Computed values

At the r²SCAN level, substitutional Cr solute on the Ru site at the (0001) deformation fault (I2) in Ru (elemental ruthenium) (P6₃/mmc, No. 194) shows a magnetic moment of Cr (on the site nearest the fault plane) of 2.36 μB and a magnetic moment of Cr (far from the fault) of 1.86 μB. According to r²SCAN, Cr on Sc's site at the coherent twin boundary on (111) in Al3Sc (Pm-3m) has a magnetic moment of Cr (on the site nearest the fault plane) of 3.17 μB and a magnetic moment of Cr (far from the fault) of 3.12 μB.